ZnInGaO4 (P2/m)
functional: DFT-HSE06
calculated min. direct gap: 3.35 eV
calculated band gap including spin-orbit coupling: 3.02 eV
mass density: 6.38 g/cm3
energy relative to the most stable decomposition products: 12 meV per atom
experimental value: ZnInGaO4 (R-3m): band gap 3.5 eV (single crystal); ZnInGaO4 (amorphous): density 5.9 g/cm³ (film, X-ray reflectivity); ZnInGaO4 (phase not stated): band gap 3.4 eV

Zr3Si (P42/n), (111) surface
functional: DFT-PBEsol
γ$_{surf}$: 2.04 J m⁻²

STe$_3$Tl$_6$ (C2/m)
functional: DFT-r2SCAN
net spin moment: 0.00 μB/atom

β-N$_2$SZr$_2$
functional: r2SCAN+rVV10
ΔE$_f$: -2.04 eV atom⁻¹